Calculated properties

Crystal & Symmetry & Case & Method & Remark & Electron band mass [mₑ] \\
\hline
AlInGa4Te3S3 & Cm & - & rev-vdW-DF2 & - & 0.30 \\
orthorhombic Ag$_{2}$Al$_{6}$AsP$_{3}$Te$_{4}$ & Fmm2 & - & PBEsol & - & 0.39 \\
AuGaSe2 & P42/m & - & r2SCAN & - & 0.76 \\
orthorhombic Mg$_{2}$GeO$_{4}$ & Fddd & - & PBEsol & - & 0.33 \\
Bi2Sb4O8BrCl & I4/mmm & - & r2SCAN & - & 0.30 \\
monoclinic K$_{2}$CdGeSe$_{3}$S & Cm & - & r2SCAN & - & 0.52 \\
rhombohedral Y$_{4}$Zr$_{3}$O$_{12}$ & R$\bar{3}$ & - & PBEsol & - & 0.93 \\
triclinic YPSe$_{4}$ & P$\bar{1}$ & nanosheet, N = 2 layers & rVV10 & - & 0.75 \\
HfZrS2Se2 & C2/m & sheet, 5 layers & r²SCAN+rVV10 & - & 0.47 \\
trigonal Rb$_{4}$Al$_{3}$InBi$_{4}$H$_{4}$ & P3m1 & - & r2SCAN & - & 0.06 \\
CsLaPbF6 & P321 & - & vdW-DF-cx & - & 0.85 \\
ScInCr2O8 & P-3m1 & - & vdW-DF-cx & doubtful & 1.30 \\
monoclinic Sn$_{3}$Pt$_{2}$S$_{10}$ & C2/m & nanosheet, N = 2 layers & HSE06+D3(BJ) & doubtful & 0.93 \\
monoclinic Al$_{5}$GaSi$_{6}$P$_{6}$ & Cm & - & LDA & doubtful & 0.33 \\
Li4Tl2ICl5 & I-42m & - & LDA & - & 0.46 \\
rhombohedral Cs$_{5}$CuBi$_{2}$ & R$\bar{3}$m & - & HSE06 & - & 0.17 \\